According to r2SCAN meta-GGA, MoCrAl3Si (C2) has a crystal density of 4.94 g cm⁻³, a formation energy ΔE_cp relative to the most competing phases of 115 meV per atom, a cohesive energy per atom of 4.31 eV/atom and an electronic density of states at the Fermi level N(E_F) of 0.24 per eV per atom.
At the r2SCAN meta-GGA level, trigonal Hf3Pt2CuInGe2(10-11) surface (P3m1) (remark: may be polar) shows a specific surface energy of 1.8 J/m2.
According to r2SCAN meta-GGA, GaAl3Te6 (P21) has an electronic part of the relative permittivity at the r²SCAN level of 6.69.
At the r²SCAN+rVV10 level, monoclinic NbSe3Br (C2/m) shows a V/N of 27 Å3/atom.
According to r²SCAN+rVV10, trigonal Y2PtTe2 (P-3m1) has a V/N of 31 Å3/atom.
At the the study of a defect (r²SCAN, against HSE06's band edges) level, H_i in rhombohedral boron arsenide (R3m) shows a defect formation energy at mid-gap under the most favorable growth conditions of 3.09 eV.
At the r2SCAN meta-GGA level, monoclinic Sn2GeO6 (P2_1/c) shows a modulus of rigidity of 110 GPa and a Young's modulus E of 280 GPa.
According to HSE06 hybrid DFT, rhombohedral Gd12Mg3Al10Si6O48 (R-3) has a calculated min. direct gap of 5.60 eV.
According to r2SCAN meta-GGA, cubic LiMgRhSn (F-43m) has a ΔE_f of -0.6 eV/atom.
At the r2SCAN meta-GGA level, monoclinic Hg2CdZnS4(010) surface (Cm) shows an ionization potential (IP) of 5.8 eV.
At the r2SCAN meta-GGA level, FeGaAlSe4 (I-4) shows a modulus of rigidity of 23 GPa and a Young's modulus E of 58 GPa.
At the an optimally tuned hybrid (PBE-based, with a spin-orbit correction) level, monoclinic Na2BiSbSe4 (P2/m) shows a calculated band gap indirectness (E_dir − E_g) from the optimally tuned hybrid of 0.16 eV.
At the r²SCANh level, W24N47Cl (P1) shows a ΔE_f of -0.2 eV/atom.
According to r2SCAN meta-GGA, tetragonal KPtGa6 (P4/nmm) has a crystal density of 6.87 g cm⁻³, a formation energy ΔE_cp relative to the most competing phases of 16 meV per atom, a cohesive energy per atom of 3.30 eV/atom and an electronic density of states at the Fermi level N(E_F) of 0.30 per eV per atom.
According to r2SCAN meta-GGA, monoclinic Cs2InGaSe4(110) surface (C2) has a specific surface energy of 0.1 J/m2.
According to r²SCAN+rVV10, orthorhombic MoCoB (Pnma) has a magnetic moment per atom of 0.0 μB/atom.
According to r2SCAN meta-GGA, rhombohedral Sr4CeO6 (R-3c) has a ΔE_f of -3.1 eV/atom.
At the r2SCAN meta-GGA level, the (001) surface of W2CoSn (I4/mmm) shows a specific surface energy of 0.3 J/m2.
According to r²SCAN+rVV10, rhombohedral In7AsP6(11-23) surface (R3) has a specific surface energy of 0.9 J/m2.
According to r²SCAN+rVV10, trigonal CaMgAsI (P3m1) has a crystal density of 3.75 g cm⁻³, a formation energy ΔE_cp relative to the most competing phases of 72 meV per atom and a cohesive energy per atom of 3.47 eV/atom.
At the r2SCAN meta-GGA level, monoclinic Ga3Zr8Si5Te8 (Pm) shows a crystal density of 6.21 g cm⁻³, a formation energy ΔE_cp relative to the most competing phases of 45 meV per atom, a cohesive energy per atom of 4.82 eV/atom and an electronic density of states at the Fermi level N(E_F) of 0.27 per eV per atom.
According to a hydrogen-like model (on r²SCAN's band mass), H_i in monoclinic Na3Cd2SbO6 (C2/m) (remark: a hydrogen-like estimate) has an interstitial H donor level below the CBM (DD-RSH-CAM) of 0.04 eV and a DD-RSH-CAM depth of the defect's deepest level from the nearer band edge of 0.04 eV.
At the r2SCAN meta-GGA level, orthorhombic KCuHfS3 (Cmcm) shows a crystal density of 4.89 g cm⁻³, a formation energy ΔE_cp relative to the most competing phases of -74 meV per atom and a cohesive energy per atom of 4.81 eV/atom.
At the DFT (PBEsol) level, orthorhombic ZnSc11N12 (Cmmm) shows a magnetic moment per atom of 0.0 μB/atom.
According to r2SCAN meta-GGA, trigonal MgAg6Al2(01-13) surface (P-3m1) has an electron work function of 4.4 eV.
According to r2SCAN meta-GGA, orthorhombic MoNiPt (Pmmn) has a magnetic moment per atom of 0.0 μB/atom.
According to r2SCAN meta-GGA, monoclinic MgV10Cu7(001) surface (C2/m) has a specific surface energy of 1.4 J/m2.
According to r²SCAN+rVV10, orthorhombic CdInCl3 (Pnma) has a V/N of 26 Å3/atom.
According to r2SCAN meta-GGA, cubic Ti2MoFe(210) surface (Fm-3m) has an electron work function of 3.9 eV.
At the r2SCAN meta-GGA level, monoclinic Ti24Nb25Ge23 (Pm) shows a ΔE_f of -0.5 eV/atom.
According to r2SCAN meta-GGA, Ta16CuGe4C8Se8 (P63/mmc) has a calculated energy gap of 0.0 eV.
According to r²SCAN+rVV10, orthorhombic Cs2AgVSe4 (Fddd) has a V/N of 33 Å3/atom.